- Pb₄InLi₃Na₈ in P-6m2: PET-MAD-S 1.6 (machine-learned potential) elastic constant C44 9.34 GPa
- TiTa2NbC4 in C2/m, +2% uniaxial strain along [100], other dimensions held: revTPSS density of states within about 0.2 eV of the Fermi level 0.328 states/eV per atom
- AlTaZrC in P3m1: DFT-LDA volume 15 Å³/atom
- TaBiPb₂O₆ in P4/mmm: r2SCAN+rVV10 formation energy -1.7 eV/atom